Computed values

Ga1 Y3 Zn2 in P-3m1 was studied in DFT-PBEsol, where its density of states within about 0.2 eV of the Fermi level equals 0.918 states/eV per atom, its shear modulus (Hill average) equals 39.12 GPa, its Young's modulus (Hill average) equals 98.82 GPa, its elastic constant C11 equals 133.0 GPa, its elastic constant C12 equals 43.86 GPa and its elastic constant C13 equals 32.81 GPa. TiHfTaSe6 in P3m1 was studied in DFT (r2SCAN), where its density of states within about 0.2 eV of the Fermi level equals 0.345 states/eV per atom.